Formula	Space group	Theory	Remark	Electron band mass [mₑ]
monoclinic AgCu2FrSe2	C2/m	DFT-PBEsol	doubtful	0.37
Ag3AuS2	R32	vdW-DF3-opt2	-	0.45
monoclinic ordered TlCu3Se1.5S0.5	Cm	DFT-HSE06	-	0.33
monoclinic Hf3S5Se	Cm	DFT-r2SCAN	doubtful	0.60
triclinic Bi3Ir4P4Sb	P1	DFT-HSE06	-	0.37
tetragonal AsInLi2S4	I-42m	DFT-PBEsol	-	0.68
monoclinic ordered Cs0.4Li0.6H	C2/m	r²SCAN+D4	-	0.78
triclinic ordered RhClI1.5Br0.5	P1	r²SCAN+D3(BJ)	-	1.13
orthorhombic ordered Mg0.75Cd0.25O	Cmmm	r²SCAN+rVV10	-	0.30
half-Heusler IrSnTa	-	mBJ	-	0.30
monoclinic CaGeO5Si	C2/c	DFT-PBEsol	-	0.46
trigonal Hf2SSe5Zr	P3m1	DFT-PBEsol	doubtful: the gap is so narrow that the bands may be inverted	0.46
tetragonal In2NaSbTe2	I-4m2	TM	-	0.10
trigonal CsIO6Pd	P312	MN12-L	doubtful	2.02
trigonal FLi2O2Rh	P-3m1	DFT-PBEsol	-	1.30
orthorhombic BaSb2SrZn	Cmc2_1	DFT-r2SCAN	-	0.28
cubic Pb3SnTe4	Pm-3m	optB88-vdW	-	0.12
monoclinic ordered In0.5Ga0.25Al0.25Sb0.5As0.25P0.25	Cm	DFT-PBEsol	doubtful: the gap is so narrow that the bands may be inverted	0.03
tetragonal BaN2Si	I-42d	MS0	-	0.74
monoclinic BeMg3S2SeTe	Cm	DFT-r2SCAN	-	0.29
rhombohedral As3B2Ga2Sb	R3m	DFT-HSE06	-	0.16
rhombohedral Al3As7Ga2In2	R3m	DFT-r2SCAN	-	0.07
trigonal CsF6TlZr	P312	DFT-PBEsol	-	1.37
monoclinic ordered KAl0.5Ga0.5S2	C2	DFT-r2SCAN	-	0.37